Simulation summary

Compound, System, Method, Remark, Result
pristine Mo(110), "band of the symmetric Si-C stretch of CH3 bonded to Mo and Si (one mode per cell) at the reacting site before the step Cl* + SiMe3* → SiMe3Cl (earlier: SiMe3Cl dissociates at its bond to Cl), simulation cell of 1.1 nm²", rev-vdW-DF2, such values missed their lab check in r2SCAN+rVV10, ω_harm 574 cm⁻¹
"Si(100)-(2×1) with 0.5 ML OH and 0.5 ML H (one of each on every dimer, OH all on one side of the row)", "band of the antisymmetric Hf-O stretch of O bonded to Hf and Si (mixed with the Si-O stretch of O bonded to Hf and Si; one mode per cell) at the reacting site after the step O-H* + O-HfCl3* → (O)2HfCl2* + HCl (earlier: HfCl4 binds at O-H and loses Cl as HCl), simulation cell of 1.2 nm²", rev-vdW-DF2, the product may have lower forms, ω_harm 517 cm⁻¹
amorphous InGaZnO4 slab bearing 6.9 OH per square nanometer of surface, "band of the antisymmetric deformation of SiH3 bonded to O (one mode per cell) at the reacting site before the step O-H* + O-SiH3* → (O)2SiH2* + H2 (earlier: SiH3(NiPr2) binds at O-H and loses NiPr2 as HNiPr2), simulation cell of 1.2 nm²", rev-vdW-DF2, "such values missed their lab check in r2SCAN+rVV10; one small patch, and a learned potential made the glass", ω_harm 910 cm⁻¹
amorphous SiO2 slab bearing 4.1 OH per square nanometer of surface, "loss peak (mostly the antisymmetric C-H stretch of CH3 bonded to N) in the infrared difference spectrum (after less before, reacting groups only, field normal to the surface, 20 cm-1 line width) of the step O-H* + (O)2Hf(C5H5)(NMe2)* → (O)3Hf(C5H5)* + HNMe2 (earlier: HfCp(NMe2)3 binds at O-H and loses NMe2 as HNMe2, then the grafted group loses NMe2 as HNMe2 to another O-H), simulation cell of 1.5 nm²", r2SCAN+rVV10, "such values missed their lab check in r2SCAN+rVV10; one small patch, and a learned potential made the glass; the product may have lower forms", ω_harm 3008 cm⁻¹
hydroxylated monoclinic HfO2(001) slab carrying 7.6 bridging OH groups per square nanometer, "band of the antisymmetric Hf-O stretch of OH bonded to two Hf (mixed with the antisymmetric Hf-O stretch of O bonded to two Hf and Mo; 2 modes per cell) at the reacting site before the step O-H* + O-MoO2Cl* → (O)2MoO2* + HCl (earlier: MoO2Cl2 binds at O-H and loses Cl as HCl), simulation cell of 1.1 nm²", r2SCAN+rVV10, "such values missed their lab check in r2SCAN+rVV10; less sure, as it couples to atoms that were held", intensity-weighted harmonic frequency ΣI_iω_i/ΣI_i 535 cm⁻¹; ν̃_harm with H replaced by ²H 519 cm⁻¹
(0001)-oriented β-Si3N4 with 6.0 NH2 and 6.0 NH surface species per nm², "band of the C-H stretch of CH3 bonded to N (mixed with the symmetric C-H stretch of CH3 bonded to N; the lower in wavenumber of 2 such; one mode per cell) at the reacting site before the step N-Hf(NH2)(NMe2)2* + NH3 → N-Hf(NH2)2(NMe2)* + HNMe2 (earlier: Hf(NMe2)4 binds at N-H and loses NMe2 as HNMe2, then NH3 replaces the grafted group's NMe2 with NH2, releasing HNMe2), simulation cell of 1.5 nm²", r2SCAN+rVV10, such values missed their lab check in r2SCAN+rVV10, ω_harm 2893 cm⁻¹; anharmonic wavenumber ν̃_anh (Morse approximation) 2765 cm⁻¹; ν̃_harm with H replaced by ²H 2081 cm⁻¹
4H-silicon carbide, "carbon-phosphorus pair (C(Si)–P(Si)), 4H polytype, charge -1, C1 symmetry, local vibrational mode: the only one found about its light atoms, mainly a stretch of C-P", HSE06 at r2SCAN's lattice, further local modes may be missing; may lie within the host's longitudinal optical band, harmonic vibrational wavenumber 1020 cm⁻¹
p(2×2)-O on Ru(0001) at a quarter monolayer in hcp hollows, "band of the Ru-O stretch of O bonded to four Ru (one mode per cell) at the reacting site after the step RuCp2 → Ru(C5H5)* + C5H5*, simulation cell of 1.0 nm²", PBEsol, such values missed their lab check in r2SCAN+rVV10; the product may have lower forms, ω_harm 463 cm⁻¹
bare InP(110), "band of the antisymmetric C-H stretch of CH3 bonded to Si (6 modes per cell) at the reacting site after the step SiMe3(NMe2) → SiMe3* + NMe2*, 1.5 nm² cell", PBEsol, the product may have lower forms, intensity-weighted harmonic frequency ΣI_iω_i/ΣI_i 3025 cm⁻¹